An In atom (neighbours O at 2.04, 2.16 and 2.16 Å; nearest metal Zn at 2.96 Å; 1.96 Å from the defect) with the most spin in its sphere at an O vacancy (charge +1; the missing O was bonded to 2 In and 1 Zn; nearest metals In at 2.0 Å, In at 2.5 Å, Zn at 2.7 Å, Ga at 3.3 Å and In at 3.6 Å) in amorphous InGaZnO4 of low density (4.75 g/cm³) was studied in LAK on r2SCAN geometries (remark: a learned potential made the glass; this form is never the stable one in HSE06), where its l = 0 component of the spin population in the atom's PAW augmentation sphere equals 0.154 electrons, its p-orbital spin population in the atom's PAW sphere equals 0.098 electrons and its atomic d spin population ρd within the PAW radius equals -0.006 electrons.